Q: What does r2SCAN+rVV10 with HSE06 band edges give for a cubic CdSe(110)/cubic TmN(100) junction (remark: 4f levels left out)?
A: The valence offset (film less substrate) is -0.863 eV and the conduction offset (film less substrate) is -0.408 eV.

Q: What does r2SCAN+rVV10 with HSE06 band edges give for a tetragonal Ba2CaWO6(112)/cubic InSb(110) junction?
A: The valence offset (film less substrate) is -3.19 eV and the conduction offset (film less substrate) is 0.969 eV.